Computed values

MnPd7 in Fm-3m, Ag substituting for Pd (next to 12 Pd), 1 in 28 by PBEsol+DMFT (remark: not the ground state) -> largest paramagnetic-state d-shell local moment at long times 4.177 Bohr magnetons, maximum instantaneous local moment of a d shell 4.247 Bohr magnetons
copper manganese bismuth selenide CuMnBiSe3 in P21/m, monoclinic, (001) slab, thickness t = 16.5 Å by PBEsol+DMFT (remark: not the ground state) -> largest paramagnetic-state d-shell local moment at long times 4.813 Bohr magnetons, maximum instantaneous local moment of a d shell 4.833 Bohr magnetons
L12 TiCo3 in Pm-3m, cubic by PBEsol+DMFT -> largest paramagnetic-state d-shell local moment at long times 0.370 Bohr magnetons, maximum instantaneous local moment of a d shell 1.616 Bohr magnetons
scandium manganese sulfide Sc3MnS6 in R3, rhombohedral, Zr substitutional on Sc (site 1 of 3), substitution level 1/9 by PBEsol+DMFT -> largest paramagnetic-state d-shell local moment at long times 4.429 Bohr magnetons, maximum instantaneous local moment of a d shell 4.480 Bohr magnetons